Computed values

At the DFT (PBEsol) level, L21 MnCo2Si(110) (7.9 Å film) shows a total magnetic moment per atom of 1.1 Bohr magnetons per atom.
At the PET-OMAD-S+D3(BJ) (machine-learned potential) level, Si2SeS3 [Cm] shows an atomic volume of 23 A^3/atom.
At the vdW-DF-cx level, ThCr2Si2-type BaPd2As2(100) (8.9 Å film) shows a workfunction of 3.8 eV.
According to DFT (PBEsol), the neutral point defect Sb_{Al} in GaAlPSb [R3m, no. 160] (28-atom cell, from the pure elements) has an E_f of 2.0 eV.
At the HSE06 hybrid DFT level, a nanosheet of Pt3SeS5 [R3, no. 146] (2 layers) shows a theoretical direct band gap of 1.400 eV.
At the r2SCAN meta-GGA level, the neutral point defect Va_{O} (site 5 of 6) in MgZn2O3 [P3m1, no. 156] (36-atom cell, from the pure elements) shows an E_f of 4.2 eV.
According to SevenNet-0 (machine-learned potential), W2MoGeSi5(010) [Cm, no. 8] (4.5 Å film) has a specific surface energy of 1.2 J/m².
At the DFT-LDA level, D022 vanadium trialuminide shows a near-Fermi-level density of states (DOS, window half-width ≈ 0.2 eV) of 0.257 states/eV per atom and a mean carrier speed at the Fermi energy of 1.979 10⁵ m/s.